compound & symmetry & case & method & result \\
\hline
monoclinic YZrSe$_3$ & #11 & - & r²SCAN & calculated bandgap energy 0.00 eV \\
tetragonal Ni$_5$AsTe$_2$ & #139 & free-standing 2D crystal, layer count 1 & rVV10 & electronic density of states near the Fermi level (within about 0.2 eV) 0.827 states/eV per atom \\